## AlBN2 (space group Pm), under biaxial strain of -1.5% in the (100) plane
rev-vdW-DF2 results
calculated E_g (direct): 2.928 eV

## MgBa2S2Cl2 (space group I4/mmm)
GGA-PBEsol results
heat of formation: -2.1 eV atom⁻¹

## Rb3I2Cl (space group Cmcm)
PET-OMAD-S (machine-learned potential) results
bulk modulus B_0: 11 GPa

## Y2AsTe (space group R3m)
GGA-PBEsol results
mean atomic volume: 26 Å^3/atom

## MgTe (space group P3m1)
GGA-PBEsol results
remark: without LO-TO splitting
highest-frequency Γ mode without LO–TO splitting: 278 cm^-1

## Li2CdSnBr6 (space group R3), -1.5% biaxial strain in the (10-10) plane
M06-SX results
calculated band gap: 3.7 eV

## AlLa3S (space group Pm-3m)
SCAN results
heat of formation: -0.9 eV atom⁻¹

## Ga3As3Te4Se2 (space group P-1)
GGA-PBEsol results
mean atomic volume: 24 Å^3/atom

## ZrSr6O8 (space group Fm-3m), at 2 GPa
DD-RSH-CAM results
calculated band gap: 6.9 eV

## Ga2NiFe5 (space group I4/mmm)
HSEsol results
remark: doubtful: the cell isn't fully relaxed
density of states within about 0.4 eV of the Fermi energy: 0.337 states/eV per atom
spin polarization near the Fermi level: -28.31 %
largest single-site spin moment (m_max): 3.015 Bohr magnetons
formation energy referenced to the Pm-3m phases of Fe3Ga and Ni3Ga: -10.77 meV atom⁻¹

## AlIn3As3Sb (space group R3m)
MACE-MPA-0 (machine-learned potential) results
bulk modulus B_0: 50 GPa

## Lu2S2BrI (space group Pmm2)
r2SCAN+rVV10 results
hole conductivity effective mass (directional harmonic mean): 0.526 m0